DFT results

1. HfB (001) surface (Cmcm), 6.4 Å thick film: HISS (remark: doubtful: it includes the strain energy of another functional's geometry) surface energy σ 2.98 J/m²
2. WRuNi2 (100) surface (I-4m2), 7.4 Å thick film: PET-OMat-S (machine-learned potential) surface energy σ 2.77 J/m²
3. CaPd4In2 (100) surface (P4_2/mnm), 3.9 Å thick film: optB88-vdW (remark: doubtful: it includes the strain energy of another functional's geometry) surface energy σ 1.24 J/m²
4. BaRhBiO6 (P312), (11-20) surface, 8.1 Å film: r2SCAN meta-GGA (remark: doubtful: it includes the strain energy of another functional's geometry) surface energy σ 0.73 J/m²
5. IrBiP (001) surface (P2_1/c), 8.8 Å thick film: HSE06 hybrid DFT (remark: doubtful: it includes the strain energy of another functional's geometry) surface energy σ 1.24 J/m²
6. AuAg8 (110) surface (I4/mmm), 12.2 Å thick film: r2SCAN meta-GGA surface energy σ 1.05 J/m²
7. Ta3Al2 (100) surface (P4/mbm), 10.4 Å thick film: PET-OMAD-S (machine-learned potential) surface energy σ 2.68 J/m²
8. AgCuHgSiS4 (I-4), (100) surface, 13.8 Å film: PET-MAD-S 1.6 (machine-learned potential) surface energy σ 0.66 J/m²
9. Ce2Si7 (110) surface (Cmmm), 5.7 Å thick film: r2SCAN meta-GGA surface energy σ 1.07 J/m²
10. BaAlSiF (101) surface (P4/nmm), 11.5 Å thick film: r2SCAN+SOC (remark: doubtful: it includes the strain energy of another functional's geometry) surface energy σ 0.67 J/m²
11. DyNiIn2 (Cmcm), (001) surface, 7.4 Å film: SevenNet-l3i5 (machine-learned potential) surface energy σ 0.86 J/m²
12. CoTiRhSe4 (010) surface (Cm), 3.5 Å thick film: HSE06 hybrid DFT (remark: doubtful: it includes the strain energy of another functional's geometry) surface energy σ 0.40 J/m²
13. CoAl3 (P63/mmc), (0001) surface, 15.0 Å film: DFT (PBEsol) surface energy σ 1.74 J/m²
14. LaZnPO (100) surface (P4/nmm), 12.0 Å thick film: r2SCAN+rVV10 surface energy σ 1.17 J/m²
15. Hf2Co2In (P4/mbm), (100) surface, 3.5 Å film: r2SCAN+rVV10 surface energy σ 2.15 J/m²
16. ordered Mg0.4Cd0.6Se0.6Te0.4 (11-20) surface (R3m), 4.4 Å thick film: r2SCAN meta-GGA surface energy σ 0.30 J/m²